Within r²SCAN, MgMnZn4 (F-43m) is found to have a maximum sphere-projected spin moment of 4.12 μB.

Within r²SCAN, NaPuWO4(SeO4) (I-4, tetragonal) is found to have a d_NN(Se–O) of 1.65 Å, a d_NN(W–O) of 1.79 Å, a d_NN(Pu–O) of 2.40 Å and a d_NN(Na–O) of 2.53 Å.